When a (0001) film of NbSi2 (about 9 Å thick, with Cr for the outermost Nb) is calculated with GGA-PBEsol, the net moment is 0.4 μB per atom.